Simulation summary

## CaIrP (#109)
SevenNet-l3i5 (machine-learned potential) results
lowest Γ-point phonon frequency excluding acoustic modes (imaginary reported as negative): 51.43 1/cm

## Co4NiAl3 (#160)
EAM (force field) results
lowest Γ-point phonon frequency excluding acoustic modes (imaginary reported as negative): 56.85 1/cm

## Fr2WOCl5 (#107)
GGA-PBEsol results
lowest Γ-point phonon frequency excluding acoustic modes (imaginary reported as negative): 23.08 1/cm

## KIrF6 (R-3m)
GGA-PBEsol results
lowest Γ-point phonon frequency excluding acoustic modes (imaginary reported as negative): -26.04 1/cm

## AuBi2Te (#166)
PET-OMat-S (machine-learned potential) results
lowest Γ-point phonon frequency excluding acoustic modes (imaginary reported as negative): 58.77 1/cm

## Ti2V3Si4 (#14)
PET-OMat-S (machine-learned potential) results
lowest Γ-point phonon frequency excluding acoustic modes (imaginary reported as negative): 149.0 1/cm

## PtPdNi2 (#166)
EAM (force field) results
lowest Γ-point phonon frequency excluding acoustic modes (imaginary reported as negative): 37.59 1/cm

## SrNi2In2 (#12)
MACE-MPA-0 (machine-learned potential) results
lowest Γ-point phonon frequency excluding acoustic modes (imaginary reported as negative): 79.27 1/cm